First-principles data

Formula	Case	Method	Remark	O(film)–Ta(electrode) contacts per unit interface area [per nm²]	min. contact length (film O to electrode Ta) [angstrom]	Average length of interfacial contacts between O atoms of the film and Ta atoms of the electrode [angstrom]	Zr(film)–Ta(electrode) contacts per unit interface area [per nm²]	min. contact length (film Zr to electrode Ta) [angstrom]	Average length of interfacial contacts between Zr atoms of the film and Ta atoms of the electrode [angstrom]
orthorhombic (Pca2_1) Hf0.5Zr0.5O2(001) ferroelectric capacitor with Ta-terminated TaN(111) electrodes at zero bias	8 cation planes thick, ordered alloy, rock-salt TaN strained to fit the film, abrupt single-domain model, polarization counted from cubic fluorite, with 1/2 O removed for each outermost cation at its top interface, polarized toward the top interface, at the interface that the polarization points away from	r2SCAN+rVV10	not checked against measurements; an electrode reconstructed	22.7	2.12	2.19	13.9	2.92	3.44